[Eliashberg theory (on r2SCAN's linear response, with PBEsol's spin-orbit correction)] Zr6CuPb2 (P-62m): Sommerfeld coefficient γ in r2SCAN, with any correction for spin-orbit coupling = 26.21 mJ/(mol K²), superconducting temperature by anisotropic Eliashberg theory in r2SCAN, with any correction for spin-orbit coupling = 1.0 K, electron-phonon coupling λ = 0.50, superconducting temperature by isotropic Eliashberg theory = 0.9 K, London penetration depth without defects in r2SCAN, with any correction for spin-orbit coupling = 82 nm, coherence length without defects = 310.2 nm
[r²SCAN] N4YZr4 (C2/m): volume = 14.0 Å³ per atom
[r2SCAN+U, at 300 K with vibrations] Cr5Li4O16Ti3 (Cm): volume at 300 K with vibrations by r2SCAN+U = 10.01 Å³ per atom
[r²SCAN] As4BaMg5 (P-3m1): volume = 24.0 Å³ per atom